Calculated properties

According to HSE06 on r²SCAN geometries, an O atom (bonded to 2 In and 1 Ga at 1.89 to 2.16 Å) in amorphous InGaZnO4 of low density (5.53 g/cm³) (defect-free, quenched sample 6) (remark: such values missed their lab check; a learned potential made the glass) has a ¹⁷O NMR quadrupolar coupling parameter C_Q of 5.19 MHz.